According to r2SCAN, the Σ13 (320) twin boundary in B20 CoSi has a shortest Co-Co distance of 2.57 Å, a shortest Co-Si distance of 2.15 Å and a shortest Si-Si distance of 2.38 Å. According to HSE06 + transition-state theory with r2SCAN prefactors, H interstitial in an amorphous In-Zn mixed oxide (In:Zn = 1:2 by moles of metal) (number of atoms: 156, sample index: 7) (remark: a learned potential made the glass; the activation energy is too high, to judge by measurements; a lower path may be missing) has a log10 of the defect's diffusivity in cm²/s (charge +1, at 100 °C) of -17.4, a log10 of the defect's diffusivity in cm²/s (charge +1, at 200 °C) of -13.9, a log10 of the defect's diffusivity in cm²/s (charge +1, at 300 °C) of -11.6 and a log10 of the defect's diffusivity in cm²/s (charge +1, at 400 °C) of -10.0.